When Li2NpO3 (Cmmm, no. 65) is calculated with r²SCAN, the electron effective mass along c is 2.8 m_e, the me* along b is 20 m_e and the electron effective mass along the a axis is 45 m_e.
We ran r²SCAN on wurtz-stannite Li2CdGeS4 and found that its electron effective mass along the a axis is 0.22 m_e, its me* along b is 0.38 m_e and its electron effective mass along c is 0.39 m_e.
We ran r2SCAN+rVV10 on DyCdInCl6 (P-31c, no. 163) and found that its mn* parallel to the (001) plane is 0.61 m_e and its electron effective mass along c is 1.2 m_e.
We ran r²SCAN on Tl2VSe2F (P21/m) and found that its electron effective mass m* along a direction tilted 25° from the reciprocal axis a* is 2.6 m_e, its me* along b is 3.5 m_e and its electron effective mass me* at 2° to [10−1] is 4.6 m_e.
We ran r2SCAN+rVV10 on C24H16Au2N8Pt (P-1, no. 2) and found that its electron effective mass me* at 11° to [10−1] is 0.83 m_e, its effective electron mass at 19° to the b* axis is 2.1 m_e and its electron effective mass me* at 22° to [111] is 21 m_e.
When Cr3TeBr7 (P3m1, no. 156) is calculated with r2SCAN+U+rVV10, the mn* parallel to the (001) plane is 1.2 m_e and the electron effective mass along c is 49 m_e.
When Zn2Fe3RhO8 (R-3m) is calculated with r2SCAN+U, the mn* parallel to the (001) plane is 2.0 m_e.
When Cd(OH)F (P212121) is calculated with r²SCAN, the electron effective mass along c is 0.37 m_e, the me* along b is 0.40 m_e and the electron effective mass along the a axis is 0.42 m_e.
When Sr2MgRhO5 (Cmc21, no. 36) is calculated with r²SCAN, the electron effective mass along the a axis is 1.3 m_e, the me* along b is 6.2 m_e and the electron effective mass along c is 10 m_e.
When TlGe2VBr8 (P-3, no. 147) is calculated with r2SCAN+U+rVV10, the electron effective mass along c is 28 m_e.
When CsGa(SeO4)2 (C2/m, no. 12) is calculated with r²SCAN, the me* along b is 0.41 m_e, the me* (10° from [100]) is 0.64 m_e and the effective electron mass at 10° to the ab-plane normal is 0.92 m_e.
When C24H18N4 (P-1, no. 2) is calculated with r2SCAN+rVV10, the electron effective mass me* at 11° to [110] is 1.4 m_e and the electron effective mass me* at 4° to [1−10] is 3.9 m_e.
We ran r²SCAN on RaTaF7 (P21/m, no. 11) and found that its me* at 6° from c is 10 m_e and its me* along b is 17 m_e.
When PbBe2(PO4)2 (P21/c) is calculated with r²SCAN, the effective electron mass at 13° to the ab-plane normal is 1.9 m_e, the me* (13° from [100]) is 3.5 m_e and the me* along b is 4.6 m_e.
When rhabdophane-type SmPO4 (P6422, no. 181) is calculated with r²SCAN, the mn* parallel to the (001) plane is 0.83 m_e and the electron effective mass along c is 0.72 m_e.
We ran r2SCAN+rVV10 on AuPSe (Pca21) and found that its electron effective mass along c is 0.20 m_e, its electron effective mass along the a axis is 0.47 m_e and its me* along b is 0.47 m_e.